r2SCAN-D4/SMD//B3LYP-D4 run on aqueous reaction SiF₃-N(SiH₃)₂ + H₂PO₄⁻ (Si–N scission, SiN_x cluster model), 3 further explicit waters, etchant at 1 mol/L, a second alternative to the lowest path found, associative path (remark: this method missed its lab check; ωB97M-V's Si-N barriers are far below those from measured etch rates) finished: largest free energy barrier at 25 °C measured from the reactants or any preceding minimum = 40.3 kJ/mol
harmonic transition-state theory on optB88-vdW//rev-vdW-DF2 run on TiCl₄(ads) + AlH₃(ads) → AlH₃Cl(ads) + TiCl₃(ads) on Al-terminated γ-TiAl(110) (remark: the same calculation in rev-vdW-DF2 missed its lab check on barriers) finished: log10(k_f/s⁻¹) at 200 °C, per site at unit coverages = 8.1, log10(k_f/s⁻¹) at 300 °C, per site at unit coverages = 8.9, log10(k_f/s⁻¹) at 400 °C, per site at unit coverages = 9.5
r2SCAN+rVV10 with PBEsol's Born charges and ε∞ run on Ruddlesden-Popper-type Sr₃Ti₂O₇ with calcium substituting for 2 of the strontium atoms in 2 formula units, lowest arrangement found, stress-free, space group Cc, the ideal Ruddlesden-Popper cell's axes a ≤ b, single domain at 0 K and fixed strain (remark: this method missed its lab check; the cell is polar, so this may be a frozen ferroelectric's response) finished: mean static relative permittivity = 67.5, a-axis static dielectric constant = 86.9, b-axis static dielectric constant = 86.9, c-axis static dielectric constant = 28.7
HSE06 hybrid DFT run on ordered Hf₀.₅Zr₀.₅O₂ (P-1, No. 2), B interstitial, an ordered alloy finished: closest boron–oxygen distance, charge state +3 = 1.44 Å, closest boron–oxygen distance, charge state +1 = 1.41 Å, closest boron–oxygen distance, charge state 0 = 1.46 Å, closest boron–oxygen distance, charge state -1 = 1.51 Å